Simulation summary

1. rhombohedral YNiCuZn (No. 160), neutral Ni-on-Y antisite, relative to the pure elements, supercell of 32 atoms: DFT-PBEsol defect formation energy 3.03 eV
2. Mg2LaPt2 (Fmmm): hybrid DFT (HSE06) density of states within about 0.4 eV of the Fermi level 0.406 states/eV per atom